Simulation summary

reaction Ru(CH2CHCHCH2)(PhEt)(g) + 8 H2(g) → Ru(s) + 4 C2H4(g) + 4 CH4(g), PhEt: ethylbenzene by ωB97M(2) with measured sublimation enthalpies (remark: the same calculation in ωB97M-V missed its lab check) -> 298 K reaction enthalpy -2.70 eV
the reaction MoO2(acac)2(g) + chd(g) → Mo(s) + C6H6(g) + 4 CH3CHO(g) + 2 CO(g), acac: acetylacetonate, chd: 1,3-cyclohexadiene by CCSD(T) with measured sublimation enthalpies -> 298 K reaction enthalpy 3.10 eV
the reaction Rh(CH2CHCH2)3(g) + 9 (CH3)2NNH2(g) → Rh(s) + 9 CH3NCH2(g) + 9 HCN(g) + 33/2 H2(g) by ωB97M-V with measured sublimation enthalpies (remark: this method missed its lab check) -> 298 K reaction enthalpy 10.89 eV
the reaction Ir(EtCp)(chd)(g) + 13 (CH3)2NNH2(g) → Ir(s) + 13 CH3NCH2(g) + 13 HCN(g) + 43/2 H2(g), chd: 1,3-cyclohexadiene by CCSD(T) with measured sublimation enthalpies -> 298 K reaction enthalpy 15.50 eV